| formula | case | method | remark | result |
|---|---|---|---|---|
| otherwise H-covered Si(001)-2×1 | reaction SiH3Cl(g) → SiH2Cl* + H* (dissociative adsorption; SiH2Cl goes to the Ge atom and H to the Si atom) at the two atoms of one dimer (bare Si and bare Ge), 2.36 nm² cell | rev-vdW-DF2//r2SCAN+rVV10 | not checked against measurements | adsorption energy before reaction (negative if bound) -0.40 eV; reaction energy (from the separated reactants to the product) -1.91 eV |
| otherwise hydrogen-terminated Si(110) surface | reaction SiH3CH3(g) → SiH2CH3* + H* (dissociative adsorption) at two bonded surface atoms (bare Si and bare Si), 1.25 nm² cell | rev-vdW-DF2//r2SCAN+rVV10 | not checked against measurements | adsorption energy before reaction (negative if bound) -0.46 eV; reaction energy (from the separated reactants to the product) -2.18 eV |
| SiO<sub>2</sub>(101) surface (α-cristobalite) bearing 4.9 OH/nm² as single silanols | reaction O-Hf(NEt2)3* + H2S → O-Hf(NEt2)2(SH)* + HNEt2 (co-reactant's ligand exchange; following O-H* + Hf(NEt2)4 → O-Hf(NEt2)3* + HNEt2; the grafted Hf is bonded to one O and one OH of the surface), 1.63 nm² cell | ωB97M-V//r2SCAN+rVV10 | not checked against measurements | adsorption energy before reaction (negative if bound) -0.44 eV; reaction energy (from the separated reactants to the separated products) -0.11 eV; reaction energy (from the separated reactants to the separated products, at the best site found) -0.38 eV; reaction energy (from the separated reactants to the adsorbed products, before desorption) -0.72 eV; desorption energy of the gaseous product 0.61 eV |
| anatase TiO<sub>2</sub>(101) without adsorbates | etch step *Ti + *OH + HCl(g) → *Ti-Cl + H2O(g) (HCl turning OH into H2O; once the site has reacted with 1 HCl), 1.16 nm² cell | rev-vdW-DF2//r2SCAN+rVV10 | not checked against measurements | adsorption energy before reaction (negative if bound) -0.62 eV; reaction energy (from the separated reactants to the separated products) 0.05 eV; reaction energy (from the separated reactants to the adsorbed products, before desorption) -0.57 eV; desorption energy of the gaseous product 0.61 eV |
| amorphous Si3N4 with 4.3 F and 4.3 NH per nm² | etch step (*N)SiF3 + H(g) → *N• + SiHF3(g) (H• breaking the last Si-N back bond, from the Si side; once the site has reacted with 2 HF), at a site with one Si that starts bonded to F at 1.57, F at 1.58, F at 1.58 and N at 1.67 Å, whose 1.67 Å bond breaks, 1.16 nm² cell | r2SCAN+rVV10 | not checked against measurements; one patch of a glass that a learned potential made; one site of one small amorphous model; the surface is metastable, as it has a lower form | adsorption energy before reaction (negative if bound) -0.03 eV |
| bare AlN(10-10) | etch step NF3(g) → 3 F (each on 1 Al) + N (on 1 Al and 1 N) (NF3 breaking its N-F bond), 0.93 nm² cell | rev-vdW-DF2//r2SCAN+rVV10 | not checked against measurements | adsorption energy before reaction (negative if bound) -0.41 eV; reaction energy (from the separated reactants to the product) -10.02 eV |
| 4H-SiC(0001), with one H on each top Si atom | etch step (*C)3SiH + NF2(g) → (*C)3Si• + NHF2(g) (NF2• taking H), 0.98 nm² cell | RPBE//r2SCAN+rVV10 | not checked against measurements; on the hexagonally stacked one of this polytype's two terraces | adsorption energy before reaction (negative if bound) 0.04 eV; reaction energy (from the separated reactants to the separated products) 0.56 eV; reaction energy (from the separated reactants to the adsorbed products, before desorption) 0.59 eV; desorption energy of the gaseous product -0.03 eV |
| bare Ru(0001) | reaction TaCl5 → TaCl4* + Cl* (dissociative adsorption), 1.01 nm² cell | r2SCAN+rVV10 | not checked against measurements | adsorption energy before reaction (negative if bound) -4.08 eV; reaction energy (from the separated reactants to the product) -4.01 eV; reaction energy (from the separated reactants to the product, at the best site found) -4.80 eV |